Calculated properties

[OFR2] ZrMoGe₄ (Cmmm), with the lattice vectors of WMoGe₄: average DOS within approximately ±0.2 eV of the Fermi level = 0.356 states/eV per atom
[r²SCAN+rVV10] ordered Hf₃Te₀.₅Se₁.₅ (Amm2), (001)-plane biaxial strain: +1.5%: average DOS within approximately ±0.2 eV of the Fermi level = 0.338 states/eV per atom, strain energy per atom = 7.654 meV atom⁻¹, average in-plane normal stress (+ tensile, − compressive) = 3.631 GPa
[DFT (LDA)] Ti₂CuGe (P4/mmm): average DOS within approximately ±0.2 eV of the Fermi level = 0.974 states/eV per atom, average v_F = 2.725 10⁵ m/s
[DFT-PBEsol] vanadium monosulfide (Cm), with the lattice vectors of NbS (remark: doubtful): average DOS within approximately ±0.2 eV of the Fermi level = 0.685 states/eV per atom, average v_F = 1.406 10⁵ m/s, largest local magnetic moment (spin contribution) = 0.636 Bohr magnetons